Calculated properties

r2SCAN+rVV10 gives a neutral F vacancy defect in mercury tin fluoride HgSnF6 (No. 148) a vacancy-induced change in total magnetic moment of 1 μ_B.
r²SCAN gives a neutral O vacancy defect in calcium niobium oxide CaNb4O8 (No. 8) a vacancy-induced change in total magnetic moment of 0.72 μ_B.